At the r²SCAN level, thortveitite-type In2Si2O7 shows a r²SCAN adhesion energy per unit area on silver (111) of 0.65 J/m², a r²SCAN-calculated excess energy per unit area of the interface with Ag(111) of 1.26 J/m² and a ratio of work of adhesion to work of cohesion for the interface with Ag(111) (DFT-r2SCAN) of 0.36.

At the r²SCAN level, Ba3MgTaNbO9 (space group P3m1) (partner: Ag(111), face: (0 1 1)) shows a r²SCAN adhesion energy per unit area on silver (111) of 0.43 J/m² and a ratio of work of adhesion to work of cohesion for the interface with Ag(111) (DFT-r2SCAN) of 0.24.